Calculated properties

HfMg2Zr2 [#139] | r2SCAN meta-GGA | rms electron velocity at the Fermi level 4.39 10⁵ m/s | a-axis plasma frequency 4.25 eV | plasma frequency ωp along b 4.25 eV | c-axis plasma frequency 2.94 eV
B2 AlNi | r2SCAN meta-GGA | rms electron velocity at the Fermi level 7.83 10⁵ m/s | a-axis plasma frequency 7.34 eV | plasma frequency ωp along b 7.34 eV | c-axis plasma frequency 7.34 eV
AgIn [#221] | r2SCAN meta-GGA | rms electron velocity at the Fermi level 14.02 10⁵ m/s | a-axis plasma frequency 9.44 eV | plasma frequency ωp along b 9.44 eV | c-axis plasma frequency 9.44 eV
As2SSc3 [#164] | r2SCAN meta-GGA | rms electron velocity at the Fermi level 6.87 10⁵ m/s | a-axis plasma frequency 4.34 eV | plasma frequency ωp along b 4.34 eV | c-axis plasma frequency 4.11 eV
MgNSc3 [#221] | r2SCAN meta-GGA | rms electron velocity at the Fermi level 1.13 10⁵ m/s | a-axis plasma frequency 1.24 eV | plasma frequency ωp along b 1.24 eV | c-axis plasma frequency 1.24 eV
Cu2In3 [#164] | r2SCAN meta-GGA | rms electron velocity at the Fermi level 11.13 10⁵ m/s | a-axis plasma frequency 7.69 eV | plasma frequency ωp along b 7.69 eV | c-axis plasma frequency 7.38 eV
PtTa [#51] | r2SCAN meta-GGA | rms electron velocity at the Fermi level 5.96 10⁵ m/s | a-axis plasma frequency 4.17 eV | plasma frequency ωp along b 6.71 eV | c-axis plasma frequency 3.66 eV
HfN2Zr [#166] | r2SCAN meta-GGA | rms electron velocity at the Fermi level 9.47 10⁵ m/s | a-axis plasma frequency 8.18 eV | plasma frequency ωp along b 8.18 eV | c-axis plasma frequency 7.16 eV